Simulation summary

Ge, P-P pair (P<sub>Ge</sub>–P<sub>Ge</sub>), at the measured lattice, charge 0, atom: P with 3 Ge at 2.33 to 2.35 Å and 1 P at 2.91 Å, part of the defect; r2SCAN ΔSCF (remark: such values missed their lab check, which had only other elements; one k-point can split like atoms by about 0.3 eV); ΔE<sub>B</sub>(P 2p) relative to P_Ge (q = +1) -1.36 eV; initial-state P 2p binding-energy shift with respect to the P_Ge defect with charge +1 -1.36 eV; final-state contribution to the P 2p core-level shift relative to P on the Ge site in charge state +1 0.00 eV
α-cristobalite SiO<sub>2</sub>(101) with 4.9 Q³ silanols/nm², N atom (in C9H17HfN2O3; bonded to 2 C and Hf; accepting an H bond from O; one of 2 alike) of the adsorbed product of the step O-Hf(C5H5)(NMe2)2* + O3 → O-Hf(C5H5)(NMe2)(NMeCH2-OOOH)* (earlier: HfCp(NMe2)3 binds at O-H and loses NMe2 as HNMe2), at a coverage of 0.61/nm²; r2SCAN+rVV10 (remark: the product may have lower forms); r(N-C) 1.46 Å; r(N-Hf) 2.10 Å; H-bond distance as acceptor, measured to the H on the donor O 1.66 Å; Δz above the uppermost heavy atom of the adsorbate-free surface 2.0 Å
the aqueous cleavage of the Si-O bond of Si((CH2)3NH2)(OH)2-OSiH3 (a cluster model of a low-k film or a silane's monolayer) by HF, 3 further explicit waters, etchant at 1 mol/L, associative path; LC-ωPBE-D3(BJ)/SMD//B3LYP-D4 (remark: this method missed its lab check); Gibbs free energy of activation ΔG‡ at 25 °C for the greatest climb from the reactants or any previously reached minimum 58.0 kJ mol⁻¹; log10 of the per-bond transition state theory rate in s⁻¹ at 25 °C in 1 M etchant 2.6
amorphous GaZnO_x (Ga/Zn = 1/5), Zn atom (neighbours O at 1.93, 1.95, 1.97 and 2.07 Å; nearest metal Zn at 2.77 Å; 2.82 Å from the defect) at an O vacancy (charge +1; the missing O was bonded to 1 Ga and 2 Zn; nearest metals Zn at 1.7 Å, Zn at 1.8 Å, Ga at 2.5 Å, Zn at 2.7 Å and Zn at 2.8 Å); LAK on r2SCAN geometries (remark: a learned potential made the glass; this form is never the stable one in HSE06); s-channel spin population in the atom's projector augmented-wave sphere -0.004 electrons; p-orbital spin population in the atom's PAW sphere -0.003 electrons; atomic d spin population ρ<sub>d</sub> within the PAW radius 0.010 electrons
clean tungsten (110) surface, methoxo(methyl)bis(methylcyclopentadienyl)hafnium adsorbed on a full inhibitor layer of 3-hexyne (bound by hexyne → C6H9* + ½ H2; 3.4 per nm²), less one molecule per cell,, slab cell with a surface area of 1.48 nm²; rev-vdW-DF2//r2SCAN+rVV10 (remark: not checked against measurements); energy change on adsorption of the intact molecule (negative if bound) -0.83 eV
4H-SiC (P6<sub>3</sub>mc), vacancy-B pair (V<sub>C</sub>–B<sub>Si</sub>), on a hexagonal C lattice site and a quasi-cubic Si lattice site, total spin moment 1 μB in the 0 charge state and 0 μB in the -1 charge state; HISS (remark: such barriers missed their lab check, and real ones can be far lower); classical barrier to electron trapping by the defect in charge state 0, from configuration-coordinate curves 0.03 eV; non-radiative electron-capture barrier by Marcus theory, starting from charge state 0 0.00 eV
Pca2₁ Hf<sub>0.5</sub>Zr<sub>0.5</sub>O<sub>2</sub> with 3.12% Ba on cation sites, compensated by vacancies on 1.56% of O sites, (001) epitaxial film, +2% biaxial strain, alloy modeled by one Zr<sub>16</sub>Hf<sub>15</sub>BaO<sub>63</sub> SQS; DFT (r2SCAN) (remark: not checked against measurements); mean static dielectric constant at fixed strain 27.4; clamped out-of-plane dielectric constant of the film (static) 28.9; mean electronic dielectric constant 4.82; static k value along the long a-axis at fixed strain 22.3; static relative permittivity ε<sub>r</sub> along the b axis at constant strain 31.0; static dielectric constant along the polar c axis at fixed strain 28.9
the gas-phase reaction Si2Cl6 → SiCl3 + SiCl3; a collision-limit estimate on r2SCAN-D4//PBE0-D3(BJ) (remark: not checked against measurements); log10 of the upper-bound first-order rate constant (s⁻¹) in the high-pressure limit at 200 °C -12.3; log10 of the upper-bound first-order rate constant (s⁻¹) in the high-pressure limit at 300 °C -6.7; log10 of the upper-bound first-order rate constant (s⁻¹) in the high-pressure limit at 400 °C -2.7
wurtzite AlN with Lu on 16.7% of the cation sites, (0001) film at +2% biaxial strain, one quasi-random Al40Lu8N48 cell; DFT (LDA) (remark: the same calculation in r2SCAN+rVV10 missed its lab check); optical dielectric constant normal to the c-axis 5.00; electronic contribution-only relative permittivity ε<sub>∞</sub>,33, 3 ∥ c 5.22
α-NbO2 (I41/a), Br on O's site, on the 16f site with 3 Nb neighbours at a mean 2.04 Å; DFT (r2SCAN); Q<sub>Bader</sub>(Br), q = +1 -0.51 e
ordered Hf<sub>0.5</sub>Zr<sub>0.5</sub>O<sub>2</sub> (Pc), Co diffusing interstitially, an ordered alloy, path: the lowest for long-range travel along one line, charge +3; hybrid DFT (HSE06) (remark: a change of spin could lower the barrier; a rival form or path lies close; not checked against measurements); activation volume for migration (positive when the barrier increases with pressure) 1.0 Å^3
[1-10](3 3 10) symmetric tilt grain boundary in C11b-type WSi<sub>2</sub>; DFT (r2SCAN); largest cavity radius, center to nearest nucleus 2.15 Å